Computed values

formula  symmetry  case  theory  result
P1 Si1 Ta2  P4mm  -  DFT (PBEsol)  ⟨ρλ⟩ (orientational average) 13.25 10⁻¹⁶ Ω m²; product of resistivity and electron mean free path in the ab plane 10.74 10⁻¹⁶ Ω m²; ρ_0 × λ (∥ c) 24.90 10⁻¹⁶ Ω m²; ν_VRH 0.266; longitudinal sound speed in the polycrystalline material 5.211 km/s; transverse elastic wave velocity in the polycrystal 2.941 km/s
Al2 Cu1 V1  P4/mmm  -  DFT (PBEsol)  ⟨ρλ⟩ (orientational average) 15.75 10⁻¹⁶ Ω m²; product of resistivity and electron mean free path in the ab plane 17.40 10⁻¹⁶ Ω m²; ρ_0 × λ (∥ c) 13.25 10⁻¹⁶ Ω m²; ν_VRH 0.241; longitudinal sound speed in the polycrystalline material 7.102 km/s; transverse elastic wave velocity in the polycrystal 4.146 km/s
P1 Sc2 Se1  P4/mmm  -  DFT (PBEsol)  ⟨ρλ⟩ (orientational average) 14.71 10⁻¹⁶ Ω m²; product of resistivity and electron mean free path in the ab plane 14.69 10⁻¹⁶ Ω m²; ρ_0 × λ (∥ c) 14.74 10⁻¹⁶ Ω m²; ν_VRH 0.234; longitudinal sound speed in the polycrystalline material 6.482 km/s; transverse elastic wave velocity in the polycrystal 3.817 km/s
Au1 Rh3  P-6m2  -  DFT (PBEsol)  ⟨ρλ⟩ (orientational average) 5.290 10⁻¹⁶ Ω m²; product of resistivity and electron mean free path in the ab plane 5.002 10⁻¹⁶ Ω m²; ρ_0 × λ (∥ c) 5.980 10⁻¹⁶ Ω m²; ν_VRH 0.363; longitudinal sound speed in the polycrystalline material 4.892 km/s; transverse elastic wave velocity in the polycrystal 2.266 km/s
Rh1 Sr1 Zn1  P-6m2  -  DFT (PBEsol)  ⟨ρλ⟩ (orientational average) 17.56 10⁻¹⁶ Ω m²; product of resistivity and electron mean free path in the ab plane 13.99 10⁻¹⁶ Ω m²; ρ_0 × λ (∥ c) 35.76 10⁻¹⁶ Ω m²; ν_VRH 0.326; longitudinal sound speed in the polycrystalline material 3.926 km/s; transverse elastic wave velocity in the polycrystal 1.997 km/s
C1 N1 V1 W1  P3m1  -  DFT (PBEsol)  ⟨ρλ⟩ (orientational average) 32.81 10⁻¹⁶ Ω m²; product of resistivity and electron mean free path in the ab plane 31.46 10⁻¹⁶ Ω m²; ρ_0 × λ (∥ c) 35.88 10⁻¹⁶ Ω m²; ν_VRH 0.205; longitudinal sound speed in the polycrystalline material 7.969 km/s; transverse elastic wave velocity in the polycrystal 4.852 km/s
Ge1 In1 La2  P4/mmm  -  DFT (PBEsol)  ⟨ρλ⟩ (orientational average) 17.73 10⁻¹⁶ Ω m²; product of resistivity and electron mean free path in the ab plane 18.34 10⁻¹⁶ Ω m²; ρ_0 × λ (∥ c) 16.62 10⁻¹⁶ Ω m²; ν_VRH 0.287; longitudinal sound speed in the polycrystalline material 3.773 km/s; transverse elastic wave velocity in the polycrystal 2.062 km/s
Mo2Zn  P-3m1  -  DFT (PBEsol)  ⟨ρλ⟩ (orientational average) 12.45 10⁻¹⁶ Ω m²; product of resistivity and electron mean free path in the ab plane 11.42 10⁻¹⁶ Ω m²; ρ_0 × λ (∥ c) 15.19 10⁻¹⁶ Ω m²; ν_VRH 0.356; longitudinal sound speed in the polycrystalline material 5.689 km/s; transverse elastic wave velocity in the polycrystal 2.689 km/s
InSc2Hf  P4/mmm  -  DFT (PBEsol)  ⟨ρλ⟩ (orientational average) 12.75 10⁻¹⁶ Ω m²; product of resistivity and electron mean free path in the ab plane 10.23 10⁻¹⁶ Ω m²; ρ_0 × λ (∥ c) 25.08 10⁻¹⁶ Ω m²; ν_VRH 0.255; longitudinal sound speed in the polycrystalline material 4.448 km/s; transverse elastic wave velocity in the polycrystal 2.551 km/s
Al1 Ga1 Sc1  P-6m2  -  DFT (PBEsol)  ⟨ρλ⟩ (orientational average) 15.30 10⁻¹⁶ Ω m²; product of resistivity and electron mean free path in the ab plane 21.07 10⁻¹⁶ Ω m²; ρ_0 × λ (∥ c) 9.884 10⁻¹⁶ Ω m²; ν_VRH 0.204; longitudinal sound speed in the polycrystalline material 6.323 km/s; transverse elastic wave velocity in the polycrystal 3.856 km/s
Ba1 Ga1 Sr2  P4/mmm  -  DFT (PBEsol)  ⟨ρλ⟩ (orientational average) 22.55 10⁻¹⁶ Ω m²; product of resistivity and electron mean free path in the ab plane 19.79 10⁻¹⁶ Ω m²; ρ_0 × λ (∥ c) 31.28 10⁻¹⁶ Ω m²; ν_VRH 0.224; longitudinal sound speed in the polycrystalline material 2.851 km/s; transverse elastic wave velocity in the polycrystal 1.701 km/s
La2ScZn  P4mm  -  DFT (PBEsol)  ⟨ρλ⟩ (orientational average) 12.06 10⁻¹⁶ Ω m²; product of resistivity and electron mean free path in the ab plane 10.51 10⁻¹⁶ Ω m²; ρ_0 × λ (∥ c) 17.16 10⁻¹⁶ Ω m²; ν_VRH 0.219; longitudinal sound speed in the polycrystalline material 3.453 km/s; transverse elastic wave velocity in the polycrystal 2.071 km/s
Ga2 Sc1 Zn1  R-3m  -  DFT (PBEsol)  ⟨ρλ⟩ (orientational average) 16.41 10⁻¹⁶ Ω m²; product of resistivity and electron mean free path in the ab plane 18.34 10⁻¹⁶ Ω m²; ρ_0 × λ (∥ c) 13.55 10⁻¹⁶ Ω m²; ν_VRH 0.268; longitudinal sound speed in the polycrystalline material 4.869 km/s; transverse elastic wave velocity in the polycrystal 2.743 km/s
Ga1 Nb1 Pd1  P-6m2  -  DFT (PBEsol)  ⟨ρλ⟩ (orientational average) 16.26 10⁻¹⁶ Ω m²; product of resistivity and electron mean free path in the ab plane 21.53 10⁻¹⁶ Ω m²; ρ_0 × λ (∥ c) 10.91 10⁻¹⁶ Ω m²; ν_VRH 0.330; longitudinal sound speed in the polycrystalline material 5.364 km/s; transverse elastic wave velocity in the polycrystal 2.703 km/s
Pt1 Ta1  P4/nmm  -  DFT (PBEsol)  ⟨ρλ⟩ (orientational average) 12.21 10⁻¹⁶ Ω m²; product of resistivity and electron mean free path in the ab plane 10.32 10⁻¹⁶ Ω m²; ρ_0 × λ (∥ c) 19.24 10⁻¹⁶ Ω m²; ν_VRH 0.343
In2 Sb1 Sn1  R3m  -  DFT (PBEsol)  ⟨ρλ⟩ (orientational average) 12.36 10⁻¹⁶ Ω m²; product of resistivity and electron mean free path in the ab plane 17.70 10⁻¹⁶ Ω m²; ρ_0 × λ (∥ c) 7.707 10⁻¹⁶ Ω m²; ν_VRH 0.396; longitudinal sound speed in the polycrystalline material 2.962 km/s; transverse elastic wave velocity in the polycrystal 1.228 km/s
Ag1 Cu1 Li1  P3m1  -  DFT (PBEsol)  ⟨ρλ⟩ (orientational average) 8.931 10⁻¹⁶ Ω m²; product of resistivity and electron mean free path in the ab plane 7.240 10⁻¹⁶ Ω m²; ρ_0 × λ (∥ c) 16.76 10⁻¹⁶ Ω m²; ν_VRH 0.333; longitudinal sound speed in the polycrystalline material 4.127 km/s; transverse elastic wave velocity in the polycrystal 2.064 km/s
Y2TiInN  P4/mmm  on the lattice of Y2HfInN  r2SCAN meta-GGA  ⟨ρλ⟩ (orientational average) 36.52 10⁻¹⁶ Ω m²; product of resistivity and electron mean free path in the ab plane 43.92 10⁻¹⁶ Ω m²; ρ_0 × λ (∥ c) 27.32 10⁻¹⁶ Ω m²
Ag2 Au1 Sn1  I-4m2  -  DFT (PBEsol)  ⟨ρλ⟩ (orientational average) 14.44 10⁻¹⁶ Ω m²; product of resistivity and electron mean free path in the ab plane 13.17 10⁻¹⁶ Ω m²; ρ_0 × λ (∥ c) 17.90 10⁻¹⁶ Ω m²; ν_VRH 0.408; longitudinal sound speed in the polycrystalline material 3.355 km/s; transverse elastic wave velocity in the polycrystal 1.320 km/s
Au1 Ba2 Ca1  P4/mmm  -  DFT (PBEsol)  ⟨ρλ⟩ (orientational average) 21.07 10⁻¹⁶ Ω m²; product of resistivity and electron mean free path in the ab plane 19.59 10⁻¹⁶ Ω m²; ρ_0 × λ (∥ c) 24.83 10⁻¹⁶ Ω m²; ν_VRH 0.281; longitudinal sound speed in the polycrystalline material 2.524 km/s; transverse elastic wave velocity in the polycrystal 1.394 km/s
Ag1 Rh1 Te2  R-3m  -  DFT (PBEsol)  ⟨ρλ⟩ (orientational average) 67.70 10⁻¹⁶ Ω m²; product of resistivity and electron mean free path in the ab plane 68.13 10⁻¹⁶ Ω m²; ρ_0 × λ (∥ c) 66.87 10⁻¹⁶ Ω m²; ν_VRH 0.409
Ru1 Ta1 Ti2  P4/mmm  -  DFT (PBEsol)  ⟨ρλ⟩ (orientational average) 8.083 10⁻¹⁶ Ω m²; product of resistivity and electron mean free path in the ab plane 6.408 10⁻¹⁶ Ω m²; ρ_0 × λ (∥ c) 16.94 10⁻¹⁶ Ω m²; ν_VRH 0.312; longitudinal sound speed in the polycrystalline material 5.401 km/s; transverse elastic wave velocity in the polycrystal 2.825 km/s
Cu2 Ni1 Pt1  I-4m2  -  DFT (PBEsol)  ⟨ρλ⟩ (orientational average) 12.91 10⁻¹⁶ Ω m²; product of resistivity and electron mean free path in the ab plane 12.59 10⁻¹⁶ Ω m²; ρ_0 × λ (∥ c) 13.60 10⁻¹⁶ Ω m²; energy relative to the P4/mmm phase -2.69 meV atom⁻¹; ν_VRH 0.352; longitudinal sound speed in the polycrystalline material 4.838 km/s
Cu1 Sc1 Se2  P4/mmm  -  DFT (PBEsol)  ⟨ρλ⟩ (orientational average) 20.45 10⁻¹⁶ Ω m²; product of resistivity and electron mean free path in the ab plane 20.05 10⁻¹⁶ Ω m²; ρ_0 × λ (∥ c) 21.30 10⁻¹⁶ Ω m²; ν_VRH 0.341; longitudinal sound speed in the polycrystalline material 4.740 km/s; transverse elastic wave velocity in the polycrystal 2.328 km/s